At the revPBE level, a neutral vacant Sn site (next to 5 S and 1 Se) in a sheet of Sn$_3$TiS$_7$Se (36-site supercell) (remark: doubtful) shows an ionization energy of 5.80 eV.

At the DFT-r2SCAN level, Cl on the Se site in ordered CdSe$_{0.25}$Te$_{0.75}$ [Pmm2, #25] (substitution level 1/4) shows a substitution energy of 0.69 eV.

According to DFT-PBEsol, cubic rhenium(VI) oxide has a lattice constant a of 3.768 Å. Experimentally, it has a = 3.734 Å (simple cubic).

According to DFT-PBE, the (110) ordered GaP$_{0.5}$As$_{0.5}$ surface [Pmc2$_1$, #26] (3.4 Å thin film) has a surface energy of 0.43 J/m².